First-principles data

| compound | system | functional | remark | ΔE<sub>B</sub>(Zr 3d5/2) relative to the substrate line [eV] |
|---|---|---|---|---|
| hydroxylated monoclinic ZrO2(-111), with 4.5 bridging OH per nm² | surface Zr atom (bonded to 6 O; 1.3 Å below the adsorbate-free surface's top heavy atom) beside the adsorbed product of the step O-H* + GaMe3 → O-GaMe2* + CH4, coverage 0.75 per nm² | HSE06 ΔSCF on r2SCAN+rVV10 geometries | its lab check passed, but had no case like this; the product may have lower forms; less sure for a transition metal in a compound | 0.42 |